Formula & Case & Functional & Remark & ²⁷Al principal hyperfine constant A_ii (smallest in magnitude) [MHz] & ²⁷Al principal hyperfine constant A_ii (middle in magnitude) [MHz] & Principal ²⁷Al hyperfine coupling of largest magnitude [MHz] \\
\hline
corundum (aluminum oxide) & point defect Zn_Al, charge +1, spin 1, about C3 symmetry, nucleus: Al with 6 O at 1.84 to 1.99 Å, 1.99 Å from the atom with the most spin & HSE & the isotropic part lacks core polarization & -7.62 & -8.16 & -8.16 \\